Simulation summary

AsCs₄P₅ in Cm | hybrid DFT (HSE06) | density ρ: 3.378 g/cm^3 | avg. NN distance r_NN: 2.753 angstrom | length of lattice vector a: 9.555 angstrom | lattice constant b: 10.18 angstrom | unit cell dimension c: 9.025 angstrom | ∠(a, c) of the conventional cell: 121.4 deg
BiLiSr in Pnma, (100) surface plane, thickness t = 4.0 Å | HSE06+BSE | E_B of the lowest-lying direct exciton: 0.682 eV | energy of the lowest optically active exciton: 0.609 eV
Cd₂S₂Se₃Zn₃ in Imm2, (100) surface plane, thickness t = 8.0 Å | DFT (LDA) | theoretical lowest direct bandgap: 1.528 eV
Ag₃BaSn in I4mm | DFT-PBEsol | density of states N(E) averaged over approximately E_F ± 0.2 eV: 0.412 states/eV per atom
Mg₃N₈Ta₃Ti in R3̄m, neutral interstitial magnesium (Mgᵢ), 30-atom supercell, referenced to the pure elements | r²SCAN+SOC | defect formation energy: -2.56 eV
Ti6Ga2C in Fm-3m, Zn substituting for Ga, 1 in 8 | DFT (r2SCAN) | density of states N(E) averaged over approximately E_F ± 0.4 eV: 0.885 states/eV per atom | spin polarisation in the vicinity of the Fermi level: -8.57 % | total spin moment m_s of the cell: 13.24 μ_B | largest atomic spin magnetic moment: 0.338 μ_B
Hf₂NiSi₂ in C2/m, (010) surface plane, thickness t = 5.8 Å | HSEsol | theoretical electronic band gap: 0.00 eV
AgAu₂Cu₂Ni₄ in Cm | MACE-MPA-0 (machine-learned potential) | isotropic shear modulus μ (Hill approximation): 48.65 GPa | Young's modulus (Voigt–Reuss–Hill average): 131.1 GPa | maximum zone-centre phonon frequency ω_max of the modelled cell: 204.6 cm⁻¹ | formation energy referenced to the C2/m phases of Ni₄Au₂Ag₃ and Ni₄Au₂Cu₃: 11.04 meV atom⁻¹ | VRH Poisson's ratio: 0.348 | longitudinal sound velocity v_l (polycrystalline): 4.207 km s⁻¹